Simulation summary

At the r2SCAN-D4//ωB97X-D3(BJ) level, the gas-phase dissociative electron attachment e⁻ + Ga(O)Me → GaMe + O⁻ (remark: not checked against measurements) shows a thermochemical threshold energy at 0 K of 3.10 eV.
According to B2GP-PLYP-D3(BJ)//ωB97X-D3(BJ), the gas-phase dissociative electron attachment e⁻ + IrClBr2 → IrClBr⁻ + Br (remark: not checked against measurements) has a thermochemical threshold energy at 0 K of -0.97 eV.
At the B2GP-PLYP-D3(BJ)//ωB97X-D3(BJ) level, e + SnH(NH2)2 → NH2 + SnH(NH2)+ + 2e (dissociative ionization, gas phase) (remark: not checked against measurements) shows a thermochemical threshold energy at 0 K of 10.00 eV.
According to PBE0-D3(BJ)//ωB97X-D3(BJ), the gas-phase ion-pair formation e⁻ + InH2(NHMe) → InH2⁻ + NHMe⁺ (rearranged) + e⁻ (remark: not checked against measurements) has a thermochemical threshold energy at 0 K of 7.60 eV.
According to CCSD(T)//ωB97X-D3(BJ), the gas-phase dissociative electron attachment e⁻ + SnH2(OMe) → SnH2⁻ + OCH3 (remark: not checked against measurements) has a thermochemical threshold energy at 0 K of 1.03 eV.
According to B2GP-PLYP-D3(BJ)//ωB97X-D3(BJ), the gas-phase dissociative electron attachment e⁻ + PH(NMe2) → PH⁻ + NMe2 (remark: not checked against measurements) has a thermochemical threshold energy at 0 K of 2.01 eV.
According to r2SCAN-D4//ωB97X-D3(BJ), the gas-phase dissociative electron attachment e⁻ + SiCl2(SH) → SiCl(SH)⁻ + Cl (remark: not checked against measurements) has a thermochemical threshold energy at 0 K of 1.98 eV.
According to ωB97M-V//ωB97X-D3(BJ), the gas-phase dissociative ionization e⁻ + Te(SiMe3)Cl → TeCl + SiMe3⁺ + 2 e⁻ (remark: not checked against measurements) has a thermochemical threshold energy at 0 K of 8.95 eV.
According to ωB97M-V//ωB97X-D3(BJ), the formation of rearranged BCl(PH3)⁻ and neutral Cl by DEA to BCl2(PH3) in the gas phase (remark: not checked against measurements) has a thermochemical threshold energy at 0 K of 1.22 eV.
At the PBE0-D3(BJ)//ωB97X-D3(BJ) level, the gas-phase dissociative electron attachment e⁻ + HfF4(PH3) → HfF3(PH3)⁻ (as loosely held pieces) + F (remark: not checked against measurements) shows a thermochemical threshold energy at 0 K of 5.92 eV.
At the r2SCAN-D4//ωB97X-D3(BJ) level, the fragmentation of gaseous Sc(NH2)3 into Sc(NH2)2 and NH2⁻ upon electron capture (remark: not checked against measurements) shows a thermochemical threshold energy at 0 K of 3.69 eV.
At the CCSD(T)//ωB97X-D3(BJ) level, the ionizing collision of an electron with a free IrO2Cl2 molecule producing IrO2Cl + Cl⁺ + 2e (remark: not checked against measurements; some of this molecule's thresholds have a large triples correction) shows a thermochemical threshold energy at 0 K of 14.01 eV.
At the ωB97M-V//ωB97X-D3(BJ) level, the reaction NiCl2(NH3)(g) + e⁻ → NiCl2(g) + NH3⁺(g) + 2e⁻ (remark: not checked against measurements) shows a thermochemical threshold energy at 0 K of 11.30 eV.
At the CCSD(T)//ωB97X-D3(BJ) level, the gas-phase dissociative ionization e⁻ + n-C6H14 → nBu + C2H5⁺ + 2 e⁻ (parent molecule: hexane) shows a thermochemical threshold energy at 0 K of 11.83 eV.
According to PBE0-D3(BJ)//ωB97X-D3(BJ), the gas-phase dissociative ionization e⁻ + SiH3(OiPr) → SiH2(OiPr) + H⁺ + 2 e⁻ (remark: not checked against measurements) has a thermochemical threshold energy at 0 K of 17.33 eV.
At the B2GP-PLYP-D3(BJ)//ωB97X-D3(BJ) level, the gas-phase dissociative ionization e⁻ + SiCl(NH2)3 → Si(NH2)3⁺ + Cl + 2 e⁻ (remark: not checked against measurements) shows a thermochemical threshold energy at 0 K of 10.35 eV.